Simulation summary

| compound | space group | method | result |
|---|---|---|---|
| C11H9BN2F4 | P1, #1 | G₀W₀@r²SCAN | offset of the lowest direct bandgap above the fundamental bandgap in one-shot GW before excitonic corrections 0.05 eV |
| Sc2ZnC2 | I4/mmm | r²SCAN | mass per unit volume 4.32 g/cm^3; energy relative to competing phases 124 meV per atom; atomisation energy per atom 5.35 eV/atom; total density of states (TDOS) at EF 0.35 per eV per atom |